Calculated properties

Task: estimate the transition-state theory on RPBE with r²SCAN+rVV10's prefactor result for a lone Ti ad-atom on Ta(100) (remark: the same calculation in r2SCAN+rVV10 missed its lab check on barriers).
Answer: hopping rate per path in the easiest direction at 25 °C 430 s⁻¹, hopping rate per path in the easiest direction at 100 °C 44000 s⁻¹, hopping rate per path in the easiest direction at 250 °C 8.4e+06 s⁻¹ and hopping rate per path in the easiest direction at 400 °C 1.6e+08 s⁻¹

Q: What does DFT-PBEsol give for randomly placed Hf atoms on Si sites in NiSi (Pnma) (12.0 per 100 lattice sites, or 24% of the Si sites) (remark: the lattice partly rebuilt itself on relaxing; a cell changed shape, which a film might not allow; not fully relaxed)?
A: The atomic RMSD from ideal lattice sites is 0.71 Å and the ε_max, largest principal strain against the volume-matched perfect crystal, in any cell, ±2 pp is 13.1 %.

Task: estimate the DD-r²SCAN result for Pd on Ga's site in zinc-blende GaP (F-43m) (net spin 2 μB at charge -1 and 1 μB at charge -2) (remark: the spin is unsure; such values missed their lab check).
Answer: photon energy of vertical emission on electron capture at charge -1, if radiative 0.71 eV, vertical absorption energy for exciting an electron from the defect at charge -2 to the conduction band 1.06 eV, vertical PL energy, valence band hole captured by the defect at q = -2 1.30 eV and vertical optical ionization energy, hole to the valence band, initial charge state -1 1.64 eV

Task: estimate the r²SCAN+rVV10 result for rock-salt Al0.67Sc0.33N co-doped with 2.08 at.% Zn and 2.08 at.% Ti (cation basis) (no applied stress, one SQS realization with cell contents Al30Sc16TiZnN48).
Answer: mean net Bader charge of Al 2.52 e, mean net Bader charge of Sc 1.89 e, mean net Bader charge of Zn 1.16 e, mean net Bader charge of Ti 2.12 e and mean net Bader charge of N -2.28 e

Q: What does PBEsol on HSE06 geometries give for Li on Ga's site in β-Ga2O3 (C2/m) (charge -1, spin 1/2, on the Ga site with 4 O at a mean 1.84 Å, about Cs symmetry, nucleus: O with 2 Ga at 2.01 Å and 1 Li at 2.03 Å, with the most spin)?
A: The isotropic ¹⁷O HFCC is -22.2 MHz, the ¹⁷O dipolar hyperfine coupling T (A∥ = a_iso + 2T) is -90.3 MHz, the ¹⁷O quadrupolar coupling constant CQ is -8.11 MHz and the spin density integrated over the atom's Voronoi cell is 0.625 electrons.

Q: What does DFT-HSE06 give for a vacancy–H defect pair (Va(O)–H(i)) in hexagonal lanthanum oxide (P-3m1) (charge -3, spin 1, on the O site with 4 La at a mean 2.39 Å, about C3v symmetry, nucleus: La with 1 H at 2.29 Å and 6 O at 2.39 to 3.01 Å, with the most spin, mean of 3 alike) (remark: hardly checked against measurements for such a metal; not fully relaxed; the orbital term is left out, and may be large; the isotropic part lacks core polarization)?
A: The isotropic hyperfine constant a_iso of ¹³⁹La is 59.3 MHz and the axial component T of the ¹³⁹La A-tensor (A∥ = a_iso + 2T) is -5.48 MHz.

Task: estimate the optB88-vdW//rev-vdW-DF2 result for the reaction (EtCp)* + O* → cyclo[C(CHCH3)CHCHCHCH]* + OH* on Rh(100) (remark: not checked against measurements).
Answer: reaction energy for separately adsorbed reactants and products -0.46 eV

Q: What does DFT-PBEsol give for a single V adatom on Au(100) (remark: the same calculation in r2SCAN+rVV10 missed its lab check on metal adatoms)?
A: The energy of adsorption from the free atom (negative for stable adsorption) is -4.213 eV.